r²SCAN run on Nb2ON2F [P-1] finished: width of the hyperbolic range of photon energy = 0.14 eV, chroma C* = 9, lightness L* = 49, redness a* = 3, yellowness b* = -8, least plasma energy over polarisations = 1.34 eV
r2SCAN+rVV10 run on Mg3TeSe2 [Cc] finished: lattice thermal conductivity in its best direction at 300 K by the Boltzmann equation in r2SCAN = 10.28 W/(m K)
PBEsol+U, on the structure from r2SCAN+U run on FeRh3O6 [R3] finished: electronic permittivity = 17.52
r2SCAN+rVV10 run on Rb2Cu3Se3 [Cmcm], (021) surface finished: work function = 3.97 eV
r²SCAN run on BiP [C2/m] finished: formation energy = 0.07 eV/atom
r²SCAN run on ScMgTiB6 [P6mm] finished: net magnetic moment = 0.00 μB/atom
r²SCAN run on (021)-oriented Mg2TiB6 surface [Pbam] finished: surface energy = 2.22 J/m2
r2SCAN+rVV10 run on InAs7Se12 [Pmc21] finished: net magnetic moment = 0.00 μB/atom
r²SCAN run on B2 CoGa [Pm-3m], (110) surface finished: surface energy = 1.60 J/m2
r2SCAN+rVV10 run on Ag2CuPO4 [P1] finished: net magnetic moment = 0.00 μB/atom
r2SCAN, from the Fermi surface run on YVGe3 [P63/mmc] finished: mean plasma frequency = 0.90 eV
r2SCAN+rVV10 run on Rb2CdGeTe4 [Fddd], (011) surface finished: surface energy = 0.19 J/m2
r²SCAN run on HfNbC [Pmn21] finished: density = 10.35 g/cm³, energy above competing phases = 102 meV/atom, cohesive energy = 7.44 eV/atom, states at Fermi level = 0.35 per eV per atom
HSEsol run on AlGe2Si2As [P3m1] finished: net magnetic moment = 0.00 μB/atom
r2SCAN+U run on (20-1)-oriented Pt2TiO6 surface [C2/m] finished: surface energy = 1.13 J/m2
perturbation theory (r2SCAN) run on Ag2ZnSiTe4 [I-4], temperature: 600, bands: hse06, carriers: holes, doping: 19 finished: electronic permittivity, as AMSET was given it = 9.2
G0W0 from r2SCAN run on BiMg2AlTe2 [P3m1], start: r²SCAN, carriers: holes (remark: or more) finished: hole mass by G0W0, in the heaviest direction = 50 mₑ
r2SCAN+rVV10 run on (100)-oriented LiBaAgSiTe4 surface [I-4] finished: surface energy = 0.39 J/m2
r²SCAN run on PbThTe3 [Fddd], temperature: 300 finished: lattice thermal conductivity along c at 300 K by the Boltzmann equation in r2SCAN = 0.66 W/(m K)
r2SCAN+U run on RbTlCr2V6O16 [P1], temperature: 300 (remark: without scattering by spins) finished: lattice thermal conductivity in its best direction at 300 K by the Boltzmann equation in r2SCAN+U = 5.83 W/(m K), mean lattice thermal conductivity with one isotope of each element at 300 K by the Boltzmann equation in r2SCAN+U = 2.98 W/(m K), lattice thermal conductivity along a at 300 K by the Boltzmann equation in r2SCAN+U = 1.77 W/(m K), lattice thermal conductivity along b at 300 K by the Boltzmann equation in r2SCAN+U = 5.83 W/(m K), lattice thermal conductivity along c at 300 K by the Boltzmann equation in r2SCAN+U = 1.73 W/(m K)
r2SCAN+U run on V6O13 [C2/m] finished: bulk modulus = 177 GPa
r²SCAN run on BZT (Ba3ZnTa2O9) finished: bulk modulus = 152 GPa
r2SCAN+D4 run on δ-Sb2Te finished: mean ε2 of the transitions between bands from 800 to 2500 nm = 43.3
r²SCAN run on ZnGa2GeN4 [Pc] finished: electronic permittivity by r2SCAN = 5.48